Computed values

formula & space group & case & method & remark & formation energy [eV] \\
\hline
tetragonal CGe$_2$O$_2$ & I$\bar{4}$m2, #119 & neutral O monovacancy, under -0.5% of biaxial strain in the (001) plane (on the ordered crystal's own axes), 25-atom cell, from the pure elements & LDA & doubtful: it includes the strain energy of another functional's geometry & 3.95 \\
ZrTi2N3 & P-3m1 & neutral Zr vacancy, 24-atom cell, from the pure elements & WC & doubtful: it includes the strain energy of another functional's geometry & 3.45 \\
monoclinic ordered Ge$_{0.5}$Si$_{4.5}$C$_2$ & Cm, #8 & neutral antisite C on the Si sublattice (site 9 of 9), 42-atom cell, from the pure elements & r2SCAN & - & 0.80 \\
hexagonal ordered W$_{0.5}$Mo$_{0.5}$S$_2$ & P$\bar{6}$m2, #187 & neutral Cu interstitial, 24-atom cell, from the pure elements & MACE-MPA-0 (machine-learned potential) & doubtful: it includes the strain energy of another functional's geometry & 0.92 \\
defect chalcopyrite CdGa$_2$Se$_4$ & - & neutral antisite Ga on the Cd sublattice, under +3% of biaxial strain in the (001) plane, 35-atom cell, from the pure elements & LDA & doubtful: it includes the strain energy of another functional's geometry & 0.91 \\
orthorhombic Pt$_2$Si$_3$V & Pmc2$_1$, #26 & neutral antisite Pt on the vanadium sublattice, 24-atom cell, from the pure elements & PET-OMat-S (machine-learned potential) & - & 0.66 \\
LaYAl2O6 & R32 & neutral Al vacancy, 40-atom cell, from the pure elements & PBEsol & - & 12.27 \\
rhombohedral Ag$_2$Cl$_6$Re & R$\bar{3}$, #148 & neutral Re monovacancy, 36-atom cell, from the pure elements & r2SCAN+rVV10 & doubtful: it includes the strain energy of another functional's geometry & 3.62 \\
rhombohedral C$_5$Hf$_8$ & R$\bar{3}$m, #166 & neutral C monovacancy (site 1 of 3), 26-atom cell, C-rich & PET-OMAD-S (machine-learned potential) & - & 2.86 \\
orthorhombic S$_3$SeTe$_2$Zn$_6$ & Pmm2, #25 & neutral H interstitial, 24-atom cell, from the pure elements & revPBE+D3(BJ) & - & 1.91 \\
Mo3ReS7Te & P3m1 & neutral Re-on-Mo antisite (Re_Mo) (site 1 of 3), 36-atom supercell, referenced to the pure elements & LDA & doubtful: it includes the strain energy of another functional's geometry & 1.91 \\
orthorhombic CdF$_3$H$_5$Mg$_3$ & Amm2, #38 & neutral H monovacancy (site 2 of 2), 24-atom cell, from the pure elements & SevenNet-l3i5 (machine-learned potential) & - & -0.31 \\
monoclinic Ge$_6$Si & C2/m, #12 & neutral Ge monovacancy (site 2 of 6), 56-atom cell, Ge-rich & r2SCAN & doubtful: it includes the strain energy of another functional's geometry & 2.88 \\
hexagonal Al$_5$Co$_2$ & P6$_3$/mmc, #194 & neutral antisite Al on the Co sublattice (6-fold site), 28-atom cell, Co-rich & PBEsol & - & 4.51 \\
rhombohedral ordered Ga$_{0.5}$Al$_{0.5}$As$_{0.5}$Sb$_{0.5}$ & R3m, #160 & neutral antisite Al on the Ga sublattice, 28-atom cell, from the pure elements & PBEsol & - & -0.16 \\
cubic CIn$_4$N$_3$ & Pm$\bar{3}$m, #221 & neutral C monovacancy, 32-atom cell, from the pure elements & PBEsol & - & -2.93 \\
monoclinic ordered W$_{0.25}$Mo$_{0.75}$S$_{0.75}$Te$_{1.25}$ & Cm, #8 & neutral Mo monovacancy (site 3 of 3), 24-atom cell, from the pure elements & MACE-MPA-0 (machine-learned potential) & doubtful: it includes the strain energy of another functional's geometry & 3.86 \\
diamond-cubic Ge & Fd-3m & neutral H interstitial, 32-atom cell, from the pure elements & MACE-MPA-0 (machine-learned potential) & - & 1.16 \\
monoclinic InN$_4$Sc$_2$Y & C2/m, #12 & neutral N monovacancy (next to 2 In, 3 Sc and 1 Y), 32-atom cell, from the pure elements & SevenNet-l3i5 (machine-learned potential) & - & 2.09 \\
Hf2CN & P-3m1 & neutral C-on-N antisite, 36-atom cell, from the pure elements & RPBE & doubtful: it includes the strain energy of another functional's geometry & 1.99 \\
NbMn2Al & Fm-3m & neutral Nb vacancy, 32-atom cell, from the pure elements & MACE-MPA-0 (machine-learned potential) & - & 3.23 \\
monoclinic N$_7$Nb$_2$Ti$_5$ & C2/m, #12 & neutral N monovacancy (site 1 of 4), 42-atom cell, from the pure elements & r2SCAN & doubtful: it includes the strain energy of another functional's geometry & 2.51 \\
trigonal ordered Ga$_{0.5}$In$_{0.5}$N & P3m1, #156 & neutral In self-interstitial, 36-atom cell, from the pure elements & r2SCAN & - & 7.53 \\
cubic BaPPt & P2$_1$3, #198 & neutral O interstitial, 24-atom cell, from the pure elements & PBEsol & doubtful & -2.84 \\